Computed values

[HSE06 on r2SCAN geometries] low-density non-crystalline InGaZnO4 (mass density 5.53 g/cm³), In atom (neighbours O at 2.05, 2.08, 2.11, 2.20 and 2.25 Å; nearest metal Zn at 3.01 Å; 4.55 Å from the defect) at an O vacancy (charge +1; the missing O was bonded to 3 In and 1 Ga; nearest metals In at 1.8 Å, Ga at 2.0 Å, In at 2.5 Å, In at 2.6 Å and Zn at 3.2 Å) (remark: not checked against measurements; a learned potential made the glass; this method's Ga and In couplings were 30 to 70% too small in two measured radicals; the isotropic part lacks core polarization; this form is never the stable one in HSE06): isotropic hyperfine constant A_iso of ¹¹⁵In = 46.3 MHz, smallest-magnitude eigenvalue of the In-115 hyperfine matrix = 45.0 MHz, ¹¹⁵In hyperfine coupling tensor principal component (intermediate in magnitude) = 45.5 MHz, largest-magnitude principal value of the ¹¹⁵In hyperfine tensor = 48.4 MHz